First-principles data

Sr₂CAs₂ClBr [Cm], uniaxial strain ε = -1% along [010] by SevenNet-0+D3(BJ) (machine-learned potential) (remark: doubtful: it relaxed to a cell whose proportions differ from the given one's by over 8%; without LO-TO splitting) → highest Γ-point phonon frequency 1058 cm⁻¹
LiAg2SbS4 [I-4] by DFT (LDA) → lowest zone-centre optic mode frequency (negative when imaginary) 12.13 cm⁻¹
Hf₂TiTe₃H₆ [Cm] by DFT (r2SCAN) → cell volume per atom 13.4 A^3/atom
In₃N₂ [R3̄m] by r2SCAN+D3(BJ) → lowest zone-centre optic mode frequency (negative when imaginary) 80.18 cm⁻¹
α-PbO [P4/nmm], +3% biaxial strain in the (110) plane by optB88-vdW (remark: without LO-TO splitting) → highest Γ-point phonon frequency 395 cm⁻¹
HfTiZnIn [P4mm] by DFT (r2SCAN) (remark: doubtful) → intraband plasma energy for polarisation parallel to the c axis 2.660 eV
HfNbRuCu [Pmmm] by MACE-MPA-0 (machine-learned potential) (remark: without LO-TO splitting) → highest Γ-point phonon frequency 159 cm⁻¹
Mg2Zn2SSe3 [P3m1] by PBEsol+D3(BJ) → calculated VBM–CBM gap 1.54 eV
B₂BrI₅ [Pm], P = 6 GPa by optB88-vdW → cell volume per atom 27.5 A^3/atom
Ti₆Cd₂Cu [Fmmm], uniaxial strain ε = +2.25% along [010] by HISS → calculated VBM–CBM gap 0.00 eV
Zr4Nb4Al3Ga [Amm2] by HSE12+SOC → calculated VBM–CBM gap 0.00 eV
HfNbTa₂Ge₂ [Cmcm] by GAM → formation enthalpy -0.41 eV atom⁻¹
SrCu2Al3 [P6/mmm] by DFT (LDA) → formation enthalpy -0.32 eV atom⁻¹
V2S [P4/nmm] by DFT (LDA) → N(E) within ~0.2 eV of E_F 0.685 states/eV per atom
Ta2NbSi [Ama2], +0.5% biaxial strain in the (010) plane by DFT (r2SCAN) → cell volume per atom 16.7 A^3/atom
Ge [P43212], +3.38% shear strain between [110] and [001] by hybrid DFT (HSE06) → avg. NN distance r_NN 2.480 Å, minimum distance from Ge to its nearest neighbors 2.473 Å, longest center-to-vertex distance in the Ge coordination polyhedron 2.527 Å